Simulation summary

Al0.25Ga0.75Sb/In0.0625Al0.9375Sb on InP0.4375Sb0.5625(001) | HSE06+SOC | band offset CBM(In0.0625Al0.9375Sb) − CBM(Al0.25Ga0.75Sb) 0.441 eV | band offset VBM(Al0.25Ga0.75Sb) − VBM(In0.0625Al0.9375Sb) 0.364 eV | computed bandgap of Al0.25Ga0.75Sb 0.603 eV | computed bandgap of In0.0625Al0.9375Sb 1.408 eV
P-4m2 CdZnTe2(100) [zincblende (110)] on Pm-3m SrTiO3(110) | r2SCAN+rVV10 | interfacial work of separation 0.42 J/m² | minimum atom–atom distance between film and substrate 1.92 Å | interfacial dipole shift 0.63 eV
KTaO3–CaZr0.75Hf0.25O3 heterointerface, coherently strained to (001)-oriented Ba0.5Pb0.5SnO3 | a dielectric-dependent hybrid+SOC (remark: this method failed a lab check: barrier for electrons) | band offset CBM(CaZr0.75Hf0.25O3) − CBM(KTaO3) 2.041 eV
VTe2–1L-MoSe2 interface | r2SCAN+rVV10 | rigid work of separation 0.286 J/m² | interface distance d 3.67 Å | work function Φ of the contact 4.840 eV | vacuum-level shift ΔE_vac upon sheet adsorption 0.020 eV
a-Ba2P2O7/4H-SiC stack | dielectric-dependent PBE0 (remark: a learned potential made the glass) | computed energy gap of the insulator 7.817 eV
Mo(110)/Nb2O5(110) | r2SCAN+rVV10 (remark: this method failed a lab check: a work of adhesion's change between two substrates) | interfacial work of separation 1.87 J/m² | adhesion work (no more than twice the surface energy of the metal) 1.87 J/m² | θ_c 117 deg
Ga(010)–1L-phosphorene interface | r2SCAN+rVV10 with HSE06 band edges (remark: the sheet didn't stay whole; this method failed a lab check: a barrier's change between two contacts, against spectra) | Schottky barrier Φ_n 0.692 eV | Schottky barrier Φ_p 0.825 eV
cubic La(111) on top of cubic Li2S(110) | r2SCAN+rVV10 (remark: this method failed a lab check: work of separation) | interfacial work of separation 0.97 J/m²
tetragonal CuGaSe2(101)/tetragonal MgGeP2(101), fit 2 | r2SCAN+rVV10 (remark: this method missed its lab check) | band offset VBM(CuGaSe2) − VBM(MgGeP2) 0.22 eV | band offset CBM(CuGaSe2) − CBM(MgGeP2) -0.89 eV
Si(001)/TiSi(111) heterointerface with Ga atoms occupying Si sites, 1.12×10¹⁴ cm⁻² | r2SCAN (remark: an idealized interface; this method failed its lab check) | relative energy E_rel on an interior Si lattice site (main interface site taken as zero) 0.91 eV | energy change on moving the dopant from the main interface site to the Si lattice site in the seventh atomic layer on the Si side 0.78 eV | energy at the substitutional site in the third Si atomic layer relative to the main interface site 0.36 eV | energy with respect to the main interfacial site when replacing Si in the first atomic layer of silicon 0.00 eV | dopant energy on the Si sublattice deep inside TiSi, relative to the primary interface site 0.71 eV
tetragonal Hf2Ge(112) on top of tetragonal Sr3SiO5(110) | r2SCAN+rVV10 (remark: this method failed a lab check: work of separation) | interfacial work of separation 1.74 J/m²
orthorhombic NiB(111) on top of tetragonal SrAu2O4(100) | r2SCAN+rVV10 | minimum atom–atom distance between film and substrate 1.29 Å | interfacial dipole shift -0.45 eV
V2Ga5/InAlAs2(001) Schottky junction | r2SCAN | interfacial energy 0.91 J/m²
B in place of Si at the interface of NiSi2(110) on Si(110), 0.8×10¹⁴ per cm² | r2SCAN (remark: a nearly equal site gives another shift; the reference site may not be converged; an idealized interface; this method failed its lab check) | dopant segregation energy (interface minus Si bulk) -0.58 eV | segregation energy from bulk NiSi2 -1.25 eV
tetragonal InGaSb2(100) [zincblende (110)]/tetragonal ZrGeO4(112) | r2SCAN+rVV10 with HSE06 band edges | band offset VBM(InGaSb2) − VBM(ZrGeO4) 3.28 eV | band offset CBM(InGaSb2) − CBM(ZrGeO4) -2.43 eV
a-Zr0.9La0.1O1.19N0.51/GaN stack | r2SCAN with hybrid band edges (remark: a learned potential made the glass) | ΔE_v (barrier for holes from GaN into Zr0.9La0.1O1.19N0.51) -0.196 eV
PbSnO3–KTa0.25Nb0.75O3 heterointerface, coherently strained to (001)-oriented PbSnO3 | a dielectric-dependent hybrid+SOC | band offset VBM(PbSnO3) − VBM(KTa0.25Nb0.75O3) 0.330 eV | computed bandgap of PbSnO3 3.003 eV | computed bandgap of KTa0.25Nb0.75O3 2.870 eV
Tl(0001)/B2O3(01−11) | r2SCAN+rVV10 with HSE06 band edges | Schottky barrier Φ_n 2.40 eV
TiZn3/ZnO(0001) Schottky junction | r2SCAN with HSE06 band edges (remark: this method failed its lab check) | Schottky barrier Φ_n -1.08 eV | Schottky barrier Φ_p 3.58 eV
cubic Cu(110) on top of rhombohedral BaB2O4(11-20) | r2SCAN+rVV10 (remark: this method failed a lab check: work of separation) | interfacial work of separation 0.79 J/m²
tetragonal CaWO4(001) on top of cubic LaAlO3(100) | r2SCAN+rVV10 | interfacial work of separation 1.86 J/m² | minimum atom–atom distance between film and substrate 1.82 Å | interfacial dipole shift 0.35 eV
cubic GaSb(110)/cubic TiNiSn(110) | r2SCAN+rVV10 with HSE06 band edges | band offset VBM(GaSb) − VBM(TiNiSn) 0.13 eV | band offset CBM(GaSb) − CBM(TiNiSn) 0.15 eV
BeCu/β-Ga2O3(001) Schottky junction | r2SCAN | interfacial energy -0.80 J/m²
Pn-3m Cu2O(110) on I4/mmm SnF4(001) | r2SCAN+rVV10 with HSE06 band edges | band offset VBM(Cu2O) − VBM(SnF4) 4.78 eV | band offset CBM(Cu2O) − CBM(SnF4) 1.19 eV
GaN/In0.3125Al0.4375Ga0.25N on ZnO(0001) | HSE06+SOC | computed bandgap of GaN 3.036 eV | computed bandgap of In0.3125Al0.4375Ga0.25N 2.770 eV
Cu(111)/CaTiO3(100) | r2SCAN+rVV10 with HSE06 band edges | Schottky barrier Φ_n 0.24 eV
F-43m CdTe(110) on P63/mmc BN(0001) | r2SCAN+rVV10 with HSE06 band edges | band offset VBM(CdTe) − VBM(BN) 1.34 eV | band offset CBM(CdTe) − CBM(BN) -2.89 eV
largely disordered SrTi electrode on a-ZrO2, with 2 O/nm² at the interface | r2SCAN (remark: a learned potential made the glass) | workfunction of the detached gate metal 2.810 eV | unrelaxed work of adhesion 3.826 J/m²
Ga(010)/MoSi2(001) | r2SCAN+rVV10 | interfacial work of separation 2.24 J/m² | adhesion work (no more than twice the surface energy of the metal) 2.24 J/m² | interface spacing 1.96 Å
a-Al0.6Ta0.4O1.9/Ge stack | dielectric-dependent PBE0 (remark: a learned potential made the glass; this method failed its lab check) | computed energy gap of the insulator 6.488 eV
cubic RbCaF3(100)/orthorhombic SrIn2O4(001) | r2SCAN+rVV10 with HSE06 band edges | band offset VBM(RbCaF3) − VBM(SrIn2O4) -3.00 eV | band offset CBM(RbCaF3) − CBM(SrIn2O4) 2.23 eV
tetragonal NiF2(100) with a cubic Pd16S7(110) overlayer | r2SCAN+rVV10 with HSE06 band edges (remark: this method failed a lab check: a barrier's change between two metals on one substrate) | Schottky barrier Φ_n 3.24 eV | Schottky barrier Φ_p 2.74 eV